DFT results

crystal, space group, system, functional, remark, result
4H-SiC, -, "Si-site P complexed with Si-site Be, 4H polytype, charge 0, C1 symmetry, local vibrational mode: the 2nd highest of 3, mainly a stretch of C-Be, in a phonon gap", DFT (r2SCAN), -, kinetic energy fraction of the mode localized on a C neighbor at 1.84 Å from the defect Be 0.51; mode kinetic energy fraction on the defect Be 0.11; kinetic energy fraction of the mode localized on a C neighbor at 1.78 Å from the defect P 0.05; kinetic energy fraction of the mode localized on a C neighbor at 1.83 Å from the defect P 0.02; kinetic energy fraction of the mode localized on a C neighbor at 1.81 Å from the defect Be 0.02
wurtzite GaN, P63mc, "B on Ga's site next to Mn on Ga's site, charge +2, Cs symmetry, local vibrational mode: the 8th highest of 8 found about its light atoms, in a phonon gap", DFT (r2SCAN), -, proportion of the vibrational mode's kinetic energy carried by an N neighbour 1.53 Å away from the B of the defect (greatest share of 3 such neighbours) 0.29; mode kinetic energy fraction on the defect B 0.24; fraction of the mode's kinetic energy on an N atom 1.53 Å from the defect's B (2nd largest fraction among 3 such atoms) 0.15; kinetic energy distribution (KED) fraction for the 3rd most contributing of 3 N atoms located 1.53 Å from the defect B 0.14; tilt of the defect B atom's oscillation direction away from the c-axis 70 deg
cubic Y2O3, Ia-3, "Si on Y's site next to interstitial O, charge -1, C1 symmetry, local vibrational mode: the 5th highest of 5 found about its light atoms", DFT (r2SCAN), may lie within the host's longitudinal optical band, "mode kinetic energy fraction on the defect O 0.19; modal KE fraction (O neighbor, 2.57 Å from defect O) 0.16; modal KE fraction (O neighbor, 2.56 Å from defect O) 0.14; mode KE fraction on one nearby O 0.06; modal KE fraction (O neighbor, 2.62 Å from defect O) 0.05; fraction of the mode's kinetic energy on one O atom 1.65 Å from the defect Si atom 0.03"
hexagonal La2O3, P-3m1, "interstitial H next to interstitial H, charge 0, C2h symmetry, local vibrational mode: the 3rd highest of 4, mainly a rattling of the whole H2 molecule", DFT (r2SCAN), -, fraction of the mode's kinetic energy on the other of the two defect H atoms 0.48; fraction of the mode's kinetic energy on one of the two H atoms of the defect 0.46; angle between the c axis and the displacement of the other of the two H atoms in the defect 56 deg
2H-WSe2, -, "Se-site P complexed with Se-site N, 2H polytype, at the measured lattice, charge 0, C1 symmetry, local vibrational mode: the 6th highest of 7, mainly a stretch of W-P", DFT (r2SCAN), -, mode kinetic energy fraction on the defect P 0.87; kinetic energy fraction of the mode localized on a W neighbor at 1.98 Å from the defect N 0.09; tilt of the defect P atom's oscillation direction away from the c-axis 54 deg
GaAs, -, "As-site N complexed with Ga-site Be, charge -1, C3v symmetry, local vibrational mode: the 3rd highest of 4", DFT (r2SCAN), -, mode kinetic energy fraction on the defect Be 0.51; mode kinetic energy fraction on the defect N 0.34; fraction of the mode's kinetic energy on a Ga atom 2.08 Å from the defect's N atom (largest fraction among 3 such atoms) 0.03; 2nd highest kinetic energy distribution (KED) fraction among the 3 gallium atoms 2.08 Å from the defect's nitrogen 0.03; mode KE fraction on one Ga at 2.08 Å from defect N (3rd highest of 3 values) 0.03; angle of the mode eigenvector to a ⟨111⟩ axis at the defect's beryllium atom 0 deg
β-Ga2O3, "C2/m, no. 12", "Ga-site Si complexed with Ga-site Al, charge +1, at a 6-fold site of Ga and a 4-fold site of Ga, Cs symmetry, local vibrational mode: the 4th highest of 4, mostly of atoms other than the defect's Si and Al", DFT (r2SCAN), may lie within the host's longitudinal optical band, fraction of the mode's kinetic energy on one O atom 1.66 Å from the defect Si atom 0.36; proportion of the vibrational mode's kinetic energy carried by an O neighbour 1.65 Å away from the Si of the defect (greatest share of 3 such neighbours) 0.18; fraction of the mode's kinetic energy on an O atom 1.65 Å from the defect's Si (2nd largest fraction among 3 such atoms) 0.18; kinetic energy distribution (KED) fraction for the 3rd most contributing of 3 O atoms located 1.65 Å from the defect Si 0.17
AlAs, -, "As-site Te complexed with As-site C, charge 0, Cs symmetry, local vibrational mode: the 10th highest of 13 found about its light atoms, mostly of atoms other than the defect's C, in a phonon gap", DFT (r2SCAN), further local modes may be missing, fraction of the mode's kinetic energy on one Al atom 2.00 Å from the defect C atom 0.22; proportion of the vibrational mode's kinetic energy carried by an Al neighbour 2.03 Å away from the C of the defect (greatest share of 3 such neighbours) 0.14; fraction of the mode's kinetic energy on an Al atom 2.03 Å from the defect's C (2nd largest fraction among 3 such atoms) 0.13; kinetic energy distribution (KED) fraction for the 3rd most contributing of 3 Al atoms located 2.03 Å from the defect C 0.11; mode KE fraction on one nearby Al 0.08; mode kinetic energy fraction on the defect C 0.04
bixbyite In2O3, Ia-3, "Ge on In's site next to Si on In's site, charge +2, C1 symmetry, local vibrational mode: the 4th highest of 5 found about its light atoms, mainly a stretch of O-Si", DFT (r2SCAN), -, fraction of the mode's kinetic energy on one O atom 1.67 Å from the defect Si atom 0.02
InP, -, "vacant P site complexed with In-site Si, charge 0, Cs symmetry, local vibrational mode: the 4th highest of 6, in a phonon gap", DFT (r2SCAN), -, "mode kinetic energy fraction on the defect Si 0.56; fraction of the mode's kinetic energy on a P atom 2.36 Å from the defect's Si atom (larger fraction of 2 such atoms) 0.09; kinetic energy fraction of the mode localized on the smaller contributor of the 2 P neighbors at 2.36 Å from the defect Si 0.08; squared amplitude of the normalised mass-weighted eigenvector on a nearby In atom (highest value among 3 such atoms) 0.06; modal KE fraction (nearby In, 2nd highest value of 3) 0.06; kinetic energy fraction of the mode localized on a P neighbor at 2.38 Å from the defect Si 0.04"
diamond (C), -, "H in an interstitial position complexed with a S substitutional, charge 0, Cs symmetry, local vibrational mode: the 3rd highest of 3, a bend or wag of H across its bond to S", DFT (r2SCAN), -, mode kinetic energy fraction on the defect H 0.94; angle of the mode eigenvector to a ⟨111⟩ axis at the defect's hydrogen atom 19 deg
monoclinic HfO2, P21/c, "Ta on Hf's site next to interstitial H, charge -1, C1 symmetry, local vibrational mode: the 2nd highest of 3", DFT (r2SCAN), -, mode kinetic energy fraction on the defect H 0.96; fraction of the mode's kinetic energy on one O atom 2.15 Å from the defect H atom 0.02